- N4 Ti1 Zr3 [Pm-3m]: DFT-PBEsol formation energy per atom -1.91 eV/atom
- Nb1 Ru3 Ti2 [P4/mmm]: PET-OMat-S (machine-learned potential) formation energy per atom -0.56 eV/atom
- Pt7 Sb1 [Fm-3m]: DFT-PBEsol formation energy per atom -0.10 eV/atom
- nickel monoiodide (NiI) [Fm-3m]: DFT (r2SCAN) formation energy per atom 0.18 eV/atom
- magnesium metasilicate (MgSiO3) [R-3c]: PBE+D3(BJ) (remark: doubtful: it includes the strain energy of another functional's geometry) formation energy per atom -2.55 eV/atom [measured: MgSiO3 (phase not stated): formation enthalpy -1548 kJ/mol (298 K)]
- Br4 Li1 Na3 [Pm-3m]: DFT-PBE formation energy per atom -1.62 eV/atom
- Al1 Cd1 Ga1 S4 [I-4]: DFT-PBEsol formation energy per atom -0.84 eV/atom
- Ga1 In1 Sb2 [P4/mmm]: DFT-PBEsol formation energy per atom 0.05 eV/atom